{"compound": "YScSb2", "space_group": "Pmmn", "system": "(100) surface, 8.4 Å film", "method": "LDA", "work function φ [eV]": 4.32}